When Y₂SSe₂ in P6̄m2, hexagonal is calculated with DFT-PBE, the formation energy is -1.72 eV atom⁻¹.